Calculated properties

Formula; Space group; Theory; Result; experiment
Y2SrF8; C2/m; HISS; calculated smallest direct gap 10.62 eV; -
Ni2B; C2/m; SevenNet-0 (machine-learned potential); formation energy from the elements -0.31 eV per atom; Ni2B (tetragonal, I4/mcm): formation enthalpy = -63.8 kJ/mol (298 K)
BaPtSn2; R-3m; DFT-r2SCAN; formation energy from the elements -0.80 eV per atom; -
PbCdSnTe3; P3m1; WC; density of states within about 0.2 eV of the Fermi energy 0.104 states/eV per atom; -